DFT results

Within r²SCAN, CaY₂Mg₃ (P4/mmm, tetragonal) is found to have a 400–700 nm absorption cross section per volume of a sphere in water in the small-particle limit of 24 μm²/μm³ and a 700–1350 nm absorption cross section per volume of a sphere in water in the small-particle limit of 8.1 μm²/μm³.